First-principles data

Crystal & Space group & System & Functional & Remark & Smallest-magnitude principal component of A(²⁷Al) [MHz] & Intermediate-magnitude principal component of A(²⁷Al) [MHz] & ²⁷Al principal hyperfine constant A_ii (largest in magnitude) [MHz] \\
\hline
wurtzite AlN & P63mc & Ca on Al's site next to Y on Al's site, charge +1, spin 1, about Cs symmetry, nucleus: Al with 4 N at 1.85 to 1.95 Å, 1.95 Å from the atom with the most spin, mean of 2 alike & HSE & the isotropic part lacks core polarization & -9.61 & -10.8 & -11.2 \\
sapphire (Al2O3) & - & Tc_Al, charge 0, spin 1, about C1 symmetry, nucleus: Al with 6 O at 1.85 to 1.99 Å, 3.53 Å from the atom with the most spin & HSE & the isotropic part lacks core polarization & 5.63 & 5.74 & 8.16 \\